Calculated properties

When Ta(Sc) in C-type scandium sesquioxide (Wyckoff 24d, CN = 6 (O), d_avg = 2.12 Å) is calculated with r2SCAN (remark: this charge state isn't settled), the Bader charge on Ta for defect charge state q = -2 is 1.50 e.